{"compound": "orthorhombic Mg4SrZn", "space_group": "Pmma, no. 51", "system": "substitutional Cd on the Mg site (Cd_Mg) (next to 6 Mg, 4 Sr and 2 Zn), 1 in 16", "method": "DFT-r2SCAN", "substitution energy [eV]": -0.32}
{"compound": "rhombohedral AuCNb2", "space_group": "R-3m, no. 166", "system": "substitutional Cu on the Au site (Cu_Au), 1 in 7", "method": "DFT-HSE06", "substitution energy [eV]": 0.72}
{"compound": "2H-NbSe2", "system": "substitutional Pt on the Nb site (Pt_Nb), 1 in 8", "method": "HSE06+D3(BJ)", "remark": "doubtful: it includes the strain energy of another functional's geometry", "substitution energy [eV]": 1.77}
{"compound": "hexagonal Al5W", "space_group": "P6_322, no. 182", "system": "substitutional Fe on the W site (Fe_W), 1 in 6", "method": "r2SCAN+rVV10", "substitution energy [eV]": 1.16}
{"compound": "orthorhombic CaGe2O5", "space_group": "Pbam, no. 55", "system": "substitutional Te on the Ge site (Te_Ge) (6-fold site), 1 in 8", "method": "DFT-HSE06", "substitution energy [eV]": 4.51}
{"compound": "hexagonal GaO3Y", "space_group": "P6_3cm, no. 185", "system": "substitutional Mn on the Ga site (Mn_Ga), 1 in 6", "method": "DFT-PBEsol", "substitution energy [eV]": 0.57}
{"compound": "Sn2Ge5Si5", "space_group": "P-4m2", "system": "Sb substituting for Sn, 1 in 4", "method": "DFT-r2SCAN", "substitution energy [eV]": 0.78}
{"compound": "tetragonal In3PtY4", "space_group": "P4/mmm, no. 123", "system": "substitutional Pd on the Pt site (Pd_Pt), 1 in 4", "method": "DFT-HSE06", "substitution energy [eV]": 0.53}
{"compound": "rhombohedral B2CNp", "space_group": "R-3m, no. 166", "system": "substitutional P on the B site (P_B), 1 in 12", "method": "DFT-HSE06", "remark": "doubtful: it includes the strain energy of another functional's geometry", "substitution energy [eV]": 0.51}
{"compound": "ZrV2O7", "space_group": "Pa-3", "system": "Br substituting for O (next to 1 V), 1 in 28", "method": "DFT-PBEsol", "substitution energy [eV]": 2.76}
{"compound": "trigonal BaCaGa2Pt2", "space_group": "P-3m1, no. 164", "system": "substitutional Hf on the Ca site (Hf_Ca), 1 in 4", "method": "PET-OMAD-S (machine-learned potential)", "substitution energy [eV]": -0.20}
{"compound": "CoNiAgCu", "space_group": "Pmm2", "system": "Pd substituting for Ag, 1 in 8", "method": "DFT-r2SCAN", "substitution energy [eV]": -0.86}